DFT results

[r2SCAN on HSE06 geometries] AlN, pair made of a N monovacancy and an O atom occupying a N lattice site, charge +1, spin 1/2, about Cs symmetry, nucleus: Al with 2 N at 1.88 Å and 1 O at 1.99 Å, with the most spin: ²⁷Al nuclear quadrupole coupling constant (NQCC) = 14.8 MHz, Voronoi atomic spin population ρ = 0.229 electrons
[DD-PBE0 on HSE06 geometries] θ-Al2O3 (C2/m), vacancy of Al next to a vacancy of O, charge +1, spin 1, on the Al site with 4 O at a mean 1.77 Å and the O site with 3 Al at a mean 1.83 Å, about C1 symmetry, nucleus: Al with 4 O at 1.76 to 1.79 Å, 6.04 Å from the atom with the most spin: ²⁷Al nuclear quadrupole coupling constant (NQCC) = -6.70 MHz, Voronoi atomic spin population ρ = -0.004 electrons